First-principles data

Compound, Space group, System, Method, Remark, WF [eV]
Cu2CaSi, "P63/mmc, no. 194", "(10-10) facet, thickness t = 3.5 Å", WC, -, 3.1
V2WRh, P4/mmm, "(110) surface, 8.6 Å film", vdW-DF2, -, 4.9
NiRuMo2, -, "(100) surface slab, approximately 8 Å in thickness, {110}-oriented in the parent tetragonal frame, copper in place of the outermost nickel", r2SCAN meta-GGA, -, 4.4
RuPtNi2Al4, P4mm, "(110) surface, 4.2 Å film", r²SCAN+rVV10, -, 4.9
Ga2Ni2YMg, "P-3m1, no. 164", "(11-20) facet, thickness t = 6.2 Å", DFT (PBEsol), -, 4.2
MoPtNi2, I4/mmm, "(100) surface, 5.6 Å film", HSE06 hybrid DFT, -, 4.7
Ir3Nb2Mg, "P4/mmm, no. 123", "(110) facet, thickness t = 8.3 Å", HSE06 hybrid DFT, -, 4.5
Sc4Ni5Zn, P4/mmm, "(110) surface, 4.4 Å film", HSE06 hybrid DFT, -, 3.5
Co2Mo, "Cmcm, no. 63", "(001) facet, thickness t = 6.1 Å", DFT (PBEsol), -, 5.0
Ga5Ba, "P6/mmm, no. 191", "(10-10) facet, thickness t = 7.9 Å", rev-vdW-DF2, -, 4.2
Ta9Nb2, C2/m, "(110) surface, 8.9 Å film", v2-sregTM, -, 4.2
Sn2Pb2SeTe3, "R-3m, no. 166", "(10-10) facet, thickness t = 3.8 Å", DFT (PBEsol), doubtful, 4.3
Ca5Pt2, C2/c, "(001) surface, 7.5 Å film", DFT (PBEsol), -, 2.9
PtNb8, -, "(110) surface slab, ca. 14 Å thick", vdW-DF-cx, -, 4.2
CaSb, "P63/mmc, no. 194", "(10-10) facet, thickness t = 4.1 Å", DFT-LDA, doubtful, 3.1
CuNi2Y, "R-3m, no. 166", "(11-20) facet, thickness t = 8.1 Å", DFT (PBEsol), -, 4.2
ordered Hf0.5Zr0.5Zn2, "Immm, no. 71", "(100) facet, thickness t = 4.3 Å", DFT (PBEsol), -, 4.3
CuGeP2, "I-42d, no. 122", "(110) facet, thickness t = 7.5 Å", r²SCAN+D3(BJ), -, 5.1
CaAuInGa, Cmc21, "(110) surface, 4.2 Å film", r2SCAN meta-GGA, -, 3.0
PtPdCaGe2, "I-4m2, no. 119", "(100) facet, thickness t = 4.3 Å", r2SCAN meta-GGA, -, 4.0
In2ZnPdPt2Hf3, "Amm2, no. 38", "(010) facet, thickness t = 6.4 Å", DFT (PBEsol), -, 4.4
PdTa4, "Fmmm, no. 69", "(010) facet, thickness t = 9.0 Å", HSE06 hybrid DFT, -, 4.7
In4CuPt2, "R-3m, no. 166", "(11-20) facet, thickness t = 4.3 Å", r2SCAN meta-GGA, -, 4.2
TaWMo2, Immm, "(010) surface, 6.7 Å film", HSE06 hybrid DFT, -, 4.8
InBa4O, -, "(001) surface slab, thickness ≈ 9 Å, indices referred to the ordered cell, Sr substituted for the outermost Ba", rev-vdW-DF2, -, 2.2
Ag4Cu, P4/mmm, "(110) surface, 6.1 Å film", HSE06 hybrid DFT, -, 4.2
ZnNi4O5, -, "(001) surface slab, film thickness ~7 Å, {110}-oriented with respect to the parent cubic axes, Co in place of the outermost Ni", DFT (PBEsol), -, 4.2
Zr2MgAs2, "P4/mbm, no. 127", "(100) facet, thickness t = 14.6 Å", DFT-LDA, -, 4.3
Sc3YMg3, -, "(0001) surface slab, thickness ≈ 13 Å, indices referred to the ordered cell, Zn substituted for the outermost Mg", HSE06 hybrid DFT, -, 3.5
MoTi2Ge6, "C222, no. 21", "(001) facet, thickness t = 20.1 Å", r2SCAN meta-GGA, -, 4.0
Rh8Pt, -, "(110) film, about 11 Å thick ({100} on the underlying cubic axes), with Ir for the outermost Rh", HSE06 hybrid DFT, -, 5.9
CaLi2Ge, "Fm-3m, no. 225", "(110) facet, thickness t = 11.6 Å", r²SCAN+D3(BJ)-ATM, doubtful, 2.9